PET-OMat-S+D3(BJ) (machine-learned potential) run on Cs4BeAs2 (R-3m) finished: c44 = 5.07 GPa, νH = 0.287, longitudinal acoustic velocity (polycrystalline average) = 2.377 km s⁻¹, transverse acoustic velocity vT in polycrystalline form = 1.299 km s⁻¹, ΘD (elastic) = 124.0 K